Calculated properties

HSE06 predicts that a Sr_Ge center in rutile germanium dioxide (remark: a further charge may be stable) has a highest stable charge of 0.00 e and a lowest stable charge of -2 e.

r2SCAN with HSE06 band edges gives a K_Al center in Al₈SbAs₇ in #216 (ordered alloy, 16e site, CN = 4 (As), mean bond 2.48 Å) (remark: a further charge may be stable) a highest stable charge of 0.00 e and a lowest stable charge of -2 e.

HSE06 predicts that P on S's site in Ge4SeS3 in P-1 (an ordered alloy, on the 2i site with 3 Ge neighbours at a mean 2.44 Å) (remark: a charge may not be stable; not checked against measurements) has a highest stable charge of 1 e.

r2SCAN+rVV10 with HSE06 band edges gives a Sn_Cd center in zinc-blende cadmium telluride (remark: a further charge may be stable) a highest stable charge of 2 e and a lowest stable charge of 0.00 e.

DD-RSH-CAM predicts that a Co_Al center in InAl₃P₄ in #215 (ordered phase of the alloy) (remark: a charge may not be stable; this method missed its lab check) has a highest stable charge of 1 e.

r2SCAN+rVV10 with HSE06 band edges predicts that an Au_Hf center in 1T-hafnium disulfide (remark: a further charge may be stable) has a highest stable charge of 1 e.

HSE06 gives interstitial Zn in GaAl3P4 in P-43m (an ordered alloy) (remark: a further charge may be stable; a lower state may be missing; this method missed its lab check) a highest stable charge of 2 e.

r2SCAN with HSE06 band edges predicts that a Pd_B center in c-boron nitride has a highest stable charge of 2 e.

DD-RSH-CAM gives a Nb_Zn center in MgZn₃Se₄ in #215 (ordered phase of the alloy) (remark: a charge may not be stable) a highest stable charge of 3 e.

HSE06 predicts that a Pt_Al center in B3 aluminum antimonide has a highest stable charge of 1 e.

DD-RSH-CAM gives a Ca_Al center in Al₂SbAs in #115 (ordered phase of the alloy) (remark: a lower state may be missing; a further charge may be stable; this method missed its lab check) a highest stable charge of 1 e and a lowest stable charge of -1 e.

r2SCAN+rVV10 with HSE06 band edges predicts that Si on As's site in Al4Sb3As in P-43m (an ordered alloy) (remark: this method missed its lab check) has a highest stable charge of 0.00 e and a lowest stable charge of -1 e.